First-principles data

[DFT (r2SCAN)] Be2CeH8Na [R-3]: saturation magnetization = 0.099 T
[DFT (r2SCAN)] BaEuO2Se2Zn2 [P3m1]: saturation magnetization = 0.47 T, Fermi-level spin polarization = 86 %
[r2SCAN+rVV10] C4Eu8I9N7 [P3m1]: saturation magnetization = 0.88 T
[DFT (r2SCAN)] CrIr5Mn2 [Pbam]: saturation magnetization = 0.24 T, Fermi-level spin polarization = 39 %